Q: What does PBEsol give for the (010) surface of Ba3Al2Ge4 (C2/m) (4.3 Å film)?
A: The surface energy is 0.82 J/m².

Task: estimate the r2SCAN result for the point defect $\mathrm{S_{Te}}$ in ordered ScTe$_{0.5}$Se$_{0.5}$ (P6$_{3}$/mmc) (substituted fraction x = 1/8).
Answer: lattice constant a 3.936 Å, lattice constant c 13.22 Å, mean distance from the doped site to its 6 nearest neighbours 2.749 Å and change in volume per atom -1.774 %

Q: What does r2SCAN give for O substituting for N (site 3 of 4) in CaMg2Al2N4 (Cm) (5% O)?
A: The lattice constant a is 11.30 Å, the lattice constant b is 3.271 Å, the lattice constant c is 8.030 Å, the mean distance from the doped site to its 4 nearest neighbours is 2.023 Å and the change in volume per atom is 0.742 %.

Task: estimate the LDA result for Fe$_{5}$Co$_{2}$Rh (I4/mmm).
Answer: bulk modulus 236 GPa